First-principles data

Q: What does SCAN give for the (11-20) Cd2HgS2Te surface [P3m1] (slab thickness = 6.4 Å) (remark: doubtful: it includes the strain energy of another functional's geometry)?
A: The γ_surf is 0.3 J m⁻².

Task: estimate the PBEsol result for the (001) FeB-type TiSi surface [Pnma] (slab thickness = 5.0 Å) (remark: doubtful: it includes the strain energy of another functional's geometry).
Answer: γ_surf 2.6 J m⁻²

Task: estimate the r²SCAN result for the (11-20) MgCdTe2 surface [P3m1] (slab thickness = 4.6 Å).
Answer: γ_surf 0.3 J m⁻²

Task: estimate the PET-OMat-S (machine-learned potential) result for the (11-20) Na2PtC2 surface [P-3m1] (slab thickness = 6.8 Å).
Answer: γ_surf 0.4 J m⁻²

Task: estimate the LDA result for the (110) surface of TaNbWC3 [I4mm] (6.6 Å film).
Answer: γ_surf 1.8 J m⁻²

Q: What does LDA give for the (11-20) KCaCO3F surface [P-6m2] (slab thickness = 12.9 Å) (remark: doubtful: it includes the strain energy of another functional's geometry)?
A: The γ_surf is 0.6 J m⁻².

Q: What does PET-OMAD-S (machine-learned potential) give for the (010) surface plane of petříčekite (CuSe2) (slab thickness = 9.2 Å)?
A: The γ_surf is 0.2 J m⁻².

Task: estimate the PET-OMAD-S (machine-learned potential) result for the (11-20) SnSi4C3Ge2 surface [P3m1] (slab thickness = 6.9 Å).
Answer: γ_surf 0.8 J m⁻²

Q: What does PBEsol give for the (110) PtSn4 surface [Ccce] (slab thickness = 5.6 Å)?
A: The γ_surf is 0.7 J m⁻².

Q: What does PET-OMAD-S (machine-learned potential) give for the (100) TiWO5 surface [Pmn21] (slab thickness = 7.6 Å)?
A: The γ_surf is 0.5 J m⁻².

Q: What does PBE+D3(BJ) give for the (010) Ga3P2As surface [Cm] (slab thickness = 5.8 Å) (remark: doubtful: it includes the strain energy of another functional's geometry)?
A: The γ_surf is 1.0 J m⁻².

Task: estimate the SevenNet-l3i5 (machine-learned potential) result for the (11-20) α-LiGaO2 surface (slab thickness = 4.3 Å).
Answer: γ_surf 1.5 J m⁻²

Task: estimate the r²SCAN result for the (11-20) SiC3 surface [R3m] (slab thickness = 5.6 Å) (remark: doubtful: it includes the strain energy of another functional's geometry).
Answer: γ_surf 1.3 J m⁻²

Task: estimate the LAK result for the (001) γ-SnF2 surface [P41212] (slab thickness = 10.2 Å) (remark: doubtful: it includes the strain energy of another functional's geometry).
Answer: γ_surf 0.2 J m⁻²

Q: What does LDA give for the (10-10) wurtzite AlAs surface (slab thickness = 3.5 Å) (remark: doubtful: it includes the strain energy of another functional's geometry)?
A: The γ_surf is 0.7 J m⁻².

Q: What does CHGNet 0.3.0 (machine-learned potential) give for the (10-10) Mg4PBr5 surface [P-62m] (slab thickness = 20.4 Å)?
A: The γ_surf is 0.1 J m⁻².

Task: estimate the LDA result for the (001) surface plane of TiO2(B) (slab thickness = 6.3 Å) (remark: doubtful: it includes the strain energy of another functional's geometry).
Answer: γ_surf 0.8 J m⁻²
Experimentally, TiO2 (rutile, P42/mnm) has a mean surface energy of 2.2 J/m² (surface enthalpy).

Q: What does PET-OMat-S (machine-learned potential) give for the (010) GeSi2N4 surface [P21/m] (slab thickness = 7.4 Å)?
A: The γ_surf is 2.4 J m⁻².

Task: estimate the PBE result for the (110) Rh surface [Fm-3m] (slab thickness = 13.4 Å) (remark: doubtful: it includes the strain energy of another functional's geometry).
Answer: γ_surf 2.5 J m⁻²

Q: What does rigid-ion Morse (force field) give for the (110) MgO surface [Fm-3m] (slab thickness = 12.0 Å)?
A: The γ_surf is 2.0 J m⁻².
Measurements on MgO (Fm-3m) find a surface energy of 1.2 J/m² (298 K).

Task: estimate the r2SCAN+D3(BJ) result for the (100) surface of Sc4O3Se2S [C2] (17.5 Å film) (remark: doubtful: the cells may differ in a second way, such as a distortion that only some of them made, so their differences needn't come from the stated change).
Answer: γ_surf 0.0 J m⁻²

Task: estimate the LDA result for the (11-20) Al2NP surface [P3m1] (slab thickness = 5.2 Å) (remark: doubtful: it includes the strain energy of another functional's geometry).
Answer: γ_surf 0.9 J m⁻²

Q: What does MACE-MPA-0 (machine-learned potential) give for the (10-10) wurtzite ZnSe surface [P63mc] (slab thickness = 3.4 Å)?
A: The γ_surf is 0.2 J m⁻².
Experimentally, ZnSe (F-43m) has a surface energy of 0.6 J/m² ((110) face, fracture energy, fracture experiments).

Task: estimate the PET-MAD-S 1.6 (machine-learned potential) result for the (100) α-As2Te3 surface [C2/m] (slab thickness = 20.9 Å).
Answer: γ_surf 0.1 J m⁻²